{"formula": "SrYPd₂", "sg": "Pm, no. 6", "xc": "PET-MAD-S 1.6 (machine-learned potential)", "ΔH_mix relative to YPd (Cmcm) and SrPd (Cmcm) [meV atom⁻¹]": 54.19}